Calculated properties

DFT-PBE gives InBAl$_2$N$_4$ (Pmm2) a volumetric mass density of 4.482 g/cc, an average nearest-neighbor distance ⟨d$_{NN}$⟩ of 1.771 Å, an a-axis lattice constant of 3.266 Å, a lattice parameter b of 4.689 Å, a length of lattice vector c of 5.700 Å and a B-site bond length averaged over the 5 nearest neighbours of 2.001 Å.
GLLB-SC gives Ga$_2$B$_2$N$_3$P (Pmm2) (external pressure of 2 GPa) a directionally averaged hole effective mass (harmonic mean) of 1.307 m_e.
DFT (LDA) gives AlInSc$_4$N$_6$ (C2/m) an effective mass of electrons of 0.46 m_e.
DFT-PBEsol gives ordered KTa$_{0.5}$Nb$_{0.5}$O$_3$ (Pm) (remark: without LO-TO splitting) a highest optical phonon frequency at Γ of 828 cm⁻¹.
DFT-PBEsol predicts that LaHO$_2$ (P2$_1$/m) has a directionally averaged hole effective mass (harmonic mean) of 2.914 m_e.
DFT-PBEsol gives GeSi$_6$C$_7$ (R3m) (in the unit cell of SnSi$_6$C$_7$) a directionally averaged hole effective mass (harmonic mean) of 0.593 m_e.
DFT-PBEsol gives Sc5InN6 (P-3m1) a volumetric mass density of 5.152 g/cc, an average nearest-neighbor distance ⟨d$_{NN}$⟩ of 2.240 Å, an a-axis lattice constant of 3.188 Å, a length of lattice vector c of 15.51 Å and an In-site bond length averaged over the 6 nearest neighbours of 2.298 Å.
DFT (r2SCAN) gives AlLuLa$_2$O$_6$ (C2/m) ([010] axis strained uniaxially by -1.2%) a longest center-to-vertex distance in the O coordination polyhedron of 2.384 Å and a ⟨ε$_⊥$⟩ of 0.331 %.